First-principles data

DFT-r2SCAN predicts that tetragonal molybdenum monoboride(1 0 5) surface has a vacuum work function of 4.95 eV.
DFT-r2SCAN predicts that Ho2CuS(0 1 0) surface (Cmcm) has a vacuum work function of 2.80 eV.
DFT-r2SCAN predicts that the (001) surface of HfCu2 (I4/mmm) has a vacuum work function of 4.81 eV.
r²SCAN+rVV10 gives HfZr2Rh3(1 0 0) surface (Cmcm) a vacuum work function of 3.74 eV.
r²SCAN+rVV10 gives indium monoantimonide-IV(1 0 0) surface (Cmcm) a vacuum work function of 4.27 eV. In experiments on InSb (F-43m), the work function is 4.77 eV (300 K, photoelectric emission).
r²SCAN+rVV10 predicts that TiMoRe2(3 1 1) surface (Fm-3m) has a vacuum work function of 4.03 eV.
DFT-r2SCAN predicts that La2Pd4Ga3(1 5 0) surface (Cmce) has a vacuum work function of 3.38 eV.
RPBE predicts that PtTl(20-21) surface (P63/mmc) has a vacuum work function of 4.16 eV.
r²SCAN+rVV10 gives C11b tungsten silicide(0 0 1) surface a vacuum work function of 4.65 eV. Experimentally, WSi2 (I4/mmm) has a work function of 4.7 eV (approximate mid-value of reported values).
DFT-r2SCAN gives V5C2(3 0 -1) surface (C2/c) a vacuum work function of 4.06 eV.
DFT-r2SCAN predicts that Mo2AlGe3(11-20) surface (P3212) has a vacuum work function of 4.32 eV.
rev-vdW-DF2 predicts that the (0001) surface of Y3C2 (P-3m1) has a vacuum work function of 3.59 eV.
r²SCAN+rVV10 predicts that the (51-1) surface of η2-CuAl (C2/m) has a vacuum work function of 4.72 eV.
DFT-r2SCAN gives Ta2Ga(1 1 1) surface (I4/mcm) a vacuum work function of 4.27 eV.
DFT-PBEsol predicts that the (001) surface of Hf4NbN5 (I4/m) has a vacuum work function of 2.49 eV.
DFT-r2SCAN predicts that CaSmGa(2 0 1) surface (Pnma) has a vacuum work function of 2.97 eV.
DFT-r2SCAN gives Y2CdGe2(2 0 1) surface (P4/mbm) a vacuum work function of 3.77 eV.
DFT-r2SCAN predicts that NbIrGe(1 0 1) surface (Pnma) has a vacuum work function of 4.24 eV.
DFT-r2SCAN predicts that hP6-tungsten diboride(10-10) surface has a vacuum work function of 4.35 eV.
r²SCAN+rVV10 gives PdSnSe(2 1 0) surface (P213) a vacuum work function of 4.96 eV.
r²SCAN+rVV10 gives In2Te(01-11) surface (P-3m1) a vacuum work function of 3.79 eV.
DFT-r2SCAN gives ScRuP(1 1 2) surface (Pnma) a vacuum work function of 3.97 eV.
DFT (LDA) gives W3Si4(1 1 0) surface (I4/mmm) a vacuum work function of 4.70 eV.
DFT-r2SCAN gives Hf3GaC(1 3 0) surface (Cmcm) a vacuum work function of 4.00 eV.